{"compound": "bixbyite In2O3", "space_group": "Ia-3", "system": "Al on In's site, charge +1, spin 1/2, on the In site with 6 O at a mean 2.19 Å, about C2 symmetry, nucleus: In with 6 O at 2.17 to 2.25 Å, 4.84 Å from the atom with the most spin, mean of 2 alike", "method": "PBEsol on HSE06 geometries", "remark": "the isotropic part lacks core polarization", "A_iso(¹¹⁵In) [MHz]": -8.04, "anisotropic ¹¹⁵In hyperfine interaction constant b (A∥ = a + 2b) [MHz]": 0.44}